We ran hybrid DFT (HSE06) on the Cu–As complex (CuGa–AsGa) in zinc-blende GaAs [F-43m, no. 216] (most favourable atomic arrangement for each defect charge) (remark: a charge isn't stable at this strain) and found that its defect level (+1/0) above Ev with +2% biaxial strain in the (001) plane, in the energetically preferred orientation is -0.018 eV.
When the Te–Bi complex (TeSi–BiSi) in diamond cubic Si (most favourable atomic arrangement for each defect charge) is calculated with hybrid DFT (HSE06) (remark: a charge isn't stable at this strain), the defect level (+1/0) above Ev with +2% biaxial strain in the (001) plane, in the energetically preferred orientation is 0.834 eV.
We ran hybrid DFT (HSE06) on Ga on Mg's site next to interstitial H in MgO [Fm-3m] (in its lowest form at each charge) (remark: the pair may not be bound; it may have changed its form; not checked against measurements) and found that its defect level (+2/0) above Ev with +2% biaxial strain in the (001) plane, in the energetically preferred orientation is 3.978 eV.